- ordered W$_{0.75}$Mo$_{0.25}$Ru$_{3}$ (space group Pmm2, No. 25), neutral W-on-Ru antisite (site 2 of 8), 32-atom cell, from the pure elements: BEEF-vdW (remark: doubtful: it includes the strain energy of another functional's geometry) formation energy 0.67 eV
- Cu$_{3}$AsS$_{4}$ (space group P$\bar{4}$3m, No. 215), neutral K interstitial defect, 32-atom cell, from the pure elements: HSE06 (remark: doubtful: it includes the strain energy of another functional's geometry) formation energy 1.66 eV